Simulation summary

| Compound | Space group | System | Theory | net magnetic moment μ [μB per atom] |
|---|---|---|---|---|
| tetragonal Ba3TaTi2O9 | P4/mmm, no. 123 | - | DFT-PBEsol | 0.0 |
| tetragonal CsMnBi | P4/nmm, no. 129 | on the lattice of RbMnBi | DFT-PBE | 0.0 |